rock-salt rubidium bromide in Fm-3m, no. 225
functional: DFT (PBEsol)
lattice parameter a: 6.848 Å
volumetric mass density: 3.421 g/cm3
⟨d_NN⟩: 3.424 Å
closest atom–atom distance: 3.424 Å
experimental value: a = 6.85 Å, density = 3.35 g/cm³ (cubic, 298 K)

GaAl2NAs2 in Imm2, no. 44, neutral V_Ga defect, 30-atom cell, chemical potentials of the pure elements
functional: SCAN
remark: doubtful: it includes the strain energy of another functional's geometry
E_f: 2.8 eV

Pt3CuAl4 in R3, no. 146
functional: r2SCAN meta-GGA
lattice parameter a: 6.853 Å
unit-cell edge length c: 8.415 Å

MoSeTe in P-3m1, no. 164, P_Te defect, biaxially strained by +1.2% in the ordered crystal's own (0001) plane, 1 out of 8
functional: DFT-LDA
remark: doubtful: it includes the strain energy of another functional's geometry
substitution energy E_sub: 0.3 eV